Computed values

Task: estimate the HSE06 result for V_O with 2 N substituting for 2 adjacent O, near the amorphous HfO2/amorphous InGaZn4O7 interface (a-InGaZn4O7 side of interface 1, d = 0.6 Å) (remark: one site in one model; this method missed its lab check).
Answer: isotropic HFCC (14N) of the atom with the largest spin population, charge state +4 15.5 MHz